## TaVS (P2₁/c)
r2SCAN results
Ta 5d orbital occupancy per atom: 4.1
barycentre of the filled part of the Ta 5d band referenced to the Fermi energy: -2.62 eV
V 3d orbital occupancy per atom: 4.1
barycentre of the filled part of the V 3d band referenced to the Fermi energy: -2.07 eV
S 3p orbital occupancy per atom: 4.3
barycentre of the filled part of the S 3p band referenced to the Fermi energy: -6.63 eV

## CaYPt₄ (F4̄3m)
r2SCAN results
Y 4d orbital occupancy per atom: 2.1
barycentre of the filled part of the Y 4d band referenced to the Fermi energy: -3.02 eV
Pt 5d orbital occupancy per atom: 9.0
barycentre of the filled part of the Pt 5d band referenced to the Fermi energy: -3.48 eV

## barite-type BaSeO₄
r2SCAN results
Ba 5p orbital occupancy per atom: 6.0
mean energy of the filled barium 5p states measured from the valence band edge: -9.76 eV
Se 4p orbital occupancy per atom: 1.4
mean energy of the filled selenium 4p states measured from the valence band edge: -4.84 eV
O 2p orbital occupancy per atom: 5.0
mean energy of the filled oxygen 2p states measured from the valence band edge: -1.81 eV

## Rb₃La₃PaS₈ (R3̄m)
r2SCAN+rVV10 results
Pa 5f orbital occupancy per atom: 1.8
mean energy of the filled protactinium 5f states measured from the valence band edge: -1.28 eV
S 3p orbital occupancy per atom: 4.8
mean energy of the filled sulfur 3p states measured from the valence band edge: -3.32 eV

## Mn₆Fe₇ (R3̄m)
r2SCAN results
Mn 3d orbital occupancy per atom: 5.6
barycentre of the filled part of the Mn 3d band referenced to the Fermi energy: -2.98 eV
Fe 3d orbital occupancy per atom: 6.8
barycentre of the filled part of the Fe 3d band referenced to the Fermi energy: -2.40 eV

## Yb2Cu3(TeO3)4Cl4 (P-1)
r2SCAN+U+rVV10 results
Te 5s orbital occupancy per atom: 1.4
mean energy of the filled tellurium 5s states measured from the valence band edge: -8.38 eV
Te 5p orbital occupancy per atom: 1.9
mean energy of the filled tellurium 5p states measured from the valence band edge: -4.28 eV
Cl 3p orbital occupancy per atom: 5.5
mean energy of the filled chlorine 3p states measured from the valence band edge: -1.79 eV

## Zr₅Si₂As (I4/mcm)
r2SCAN results
Zr 4d orbital occupancy per atom: 3.2
barycentre of the filled part of the Zr 4d band referenced to the Fermi energy: -1.68 eV
Si 3p orbital occupancy per atom: 2.9
barycentre of the filled part of the Si 3p band referenced to the Fermi energy: -2.94 eV
As 4s orbital occupancy per atom: 1.5
barycentre of the filled part of the As 4s band referenced to the Fermi energy: -11.55 eV

## Cs₂TeSe₈ (P1̄)
r2SCAN+rVV10 results
Se 4p orbital occupancy per atom: 4.3
mean energy of the filled selenium 4p states measured from the valence band edge: -3.64 eV

## C₇H₉NO (Pc)
r2SCAN+rVV10 results
N 2p orbital occupancy per atom: 4.0
mean energy of the filled nitrogen 2p states measured from the valence band edge: -5.67 eV

## La₄As₂O₃S₆ (Iba2)
r2SCAN results
La 5d orbital occupancy per atom: 1.3
mean energy of the filled lanthanum 5d states measured from the valence band edge: -2.96 eV
La 4f orbital occupancy per atom: 0.2
mean energy of the filled lanthanum 4f states measured from the valence band edge: -2.12 eV
As 4s orbital occupancy per atom: 1.8
mean energy of the filled arsenic 4s states measured from the valence band edge: -10.13 eV

## Sc3Au2Al (P4/mmm)
r2SCAN results
Sc 3d orbital occupancy per atom: 1.9
barycentre of the filled part of the Sc 3d band referenced to the Fermi energy: -2.23 eV
Au 5d orbital occupancy per atom: 9.6
barycentre of the filled part of the Au 5d band referenced to the Fermi energy: -5.23 eV
Al 3p orbital occupancy per atom: 2.6
barycentre of the filled part of the Al 3p band referenced to the Fermi energy: -2.55 eV

## La₆CoIn (C2/m)
r2SCAN results
La 5d orbital occupancy per atom: 2.3
barycentre of the filled part of the La 5d band referenced to the Fermi energy: -1.19 eV
La 4f orbital occupancy per atom: 0.1
barycentre of the filled part of the La 4f band referenced to the Fermi energy: -1.06 eV
Co 3d orbital occupancy per atom: 7.9
barycentre of the filled part of the Co 3d band referenced to the Fermi energy: -2.16 eV

## Tl3AlCr2Se6 (C2/m)
r2SCAN results
Se 4p orbital occupancy per atom: 4.6
barycentre of the filled part of the Se 4p band referenced to the Fermi energy: -3.23 eV

## Ba₆YCu₃O₁₁ (Cm)
r2SCAN results
O 2p orbital occupancy per atom: 5.2
mean energy of the filled oxygen 2p states measured from the valence band edge: -1.97 eV

## Mn₃Ir₄Ga (Pmmm)
r2SCAN results
Ga 4p orbital occupancy per atom: 2.4
barycentre of the filled part of the Ga 4p band referenced to the Fermi energy: -4.74 eV

## BaCeAgTe₂Se (Cmcm)
r2SCAN+rVV10 results
Ag 4d orbital occupancy per atom: 9.8
mean energy of the filled silver 4d states measured from the valence band edge: -4.57 eV
Ba 5p orbital occupancy per atom: 6.0
mean energy of the filled barium 5p states measured from the valence band edge: -13.72 eV
Ce 5d orbital occupancy per atom: 1.9
Ce 4f orbital occupancy per atom: 1.3

## Tl₄BiBr₇ (C2/m)
r2SCAN+rVV10 results
Br 4p orbital occupancy per atom: 5.4
mean energy of the filled bromine 4p states measured from the valence band edge: -1.71 eV

## Sr2Pd4Ga3Sn (P-4m2)
r2SCAN results
Pd 4d orbital occupancy per atom: 9.4
barycentre of the filled part of the Pd 4d band referenced to the Fermi energy: -3.32 eV
Ga 4s orbital occupancy per atom: 1.4
barycentre of the filled part of the Ga 4s band referenced to the Fermi energy: -6.37 eV
Ga 4p orbital occupancy per atom: 2.3
barycentre of the filled part of the Ga 4p band referenced to the Fermi energy: -2.65 eV

## Mg₂RuIn (Imm2)
r2SCAN results
Ru 4d orbital occupancy per atom: 7.9
barycentre of the filled part of the Ru 4d band referenced to the Fermi energy: -1.73 eV
In 5s orbital occupancy per atom: 1.4
barycentre of the filled part of the In 5s band referenced to the Fermi energy: -6.31 eV
In 5p orbital occupancy per atom: 3.0
barycentre of the filled part of the In 5p band referenced to the Fermi energy: -3.00 eV

## LaNi₂In₂ (C2/m)
r2SCAN results
In 5s orbital occupancy per atom: 1.1
barycentre of the filled part of the In 5s band referenced to the Fermi energy: -6.14 eV
In 5p orbital occupancy per atom: 2.2
barycentre of the filled part of the In 5p band referenced to the Fermi energy: -2.82 eV

## Nd₁₂Re₅C₁₅ (P6̄2m)
r2SCAN results
Nd 5d orbital occupancy per atom: 2.0
barycentre of the filled part of the Nd 5d band referenced to the Fermi energy: -3.00 eV
Re 5d orbital occupancy per atom: 5.6
barycentre of the filled part of the Re 5d band referenced to the Fermi energy: -3.45 eV
C 2p orbital occupancy per atom: 3.2
barycentre of the filled part of the C 2p band referenced to the Fermi energy: -3.69 eV

## BaTa₂N₄ (Cc)
r2SCAN results
Ba 5p orbital occupancy per atom: 6.0
mean energy of the filled barium 5p states measured from the valence band edge: -11.50 eV
Ta 5d orbital occupancy per atom: 2.8
mean energy of the filled tantalum 5d states measured from the valence band edge: -2.94 eV
N 2p orbital occupancy per atom: 4.2
mean energy of the filled nitrogen 2p states measured from the valence band edge: -2.06 eV

## PdAuIn₄ (P4/mmm)
r2SCAN results
Pd 4d orbital occupancy per atom: 9.3
barycentre of the filled part of the Pd 4d band referenced to the Fermi energy: -3.50 eV
Au 5d orbital occupancy per atom: 9.5
barycentre of the filled part of the Au 5d band referenced to the Fermi energy: -5.33 eV
In 5s orbital occupancy per atom: 1.1
barycentre of the filled part of the In 5s band referenced to the Fermi energy: -5.69 eV

## Pd₂Cu₆Ge (C2/m)
r2SCAN results
Pd 4d orbital occupancy per atom: 9.4
barycentre of the filled part of the Pd 4d band referenced to the Fermi energy: -3.07 eV
Cu 3d orbital occupancy per atom: 9.8
barycentre of the filled part of the Cu 3d band referenced to the Fermi energy: -2.99 eV
Ge 4s orbital occupancy per atom: 1.5
barycentre of the filled part of the Ge 4s band referenced to the Fermi energy: -9.32 eV